At the TASK level, an O vacancy near the interface of amorphous La2O3 on amorphous SiO2 (0.5 Å into the amorphous La2O3 from interface 1) (remark: one site in one model; the glass itself may hold the carrier; a nearby site is lower; a lower state of another sort isn't counted; a lower structure may be missing; the same calculation in HSE06 missed its lab check) shows a trap energy ET − EV for the +2/+1 transition, with respect to the a-La2O3 valence band of 0.54 eV. According to r2SCAN, V_O + 2 H near the a-La2O3/a-HfO2 interface (d_int = 0.5 Å (in a-HfO2, from interface #1)) (remark: one site in one model; a metastable level in HSE06; the glass itself may hold the carrier; the same calculation in HSE06 missed its lab check) has a trap energy ET − EV for the 0/-1 transition, with respect to the a-La2O3 valence band of 3.67 eV and a trap energy ET − EV for the -1/-2 transition, with respect to the a-La2O3 valence band of 3.52 eV.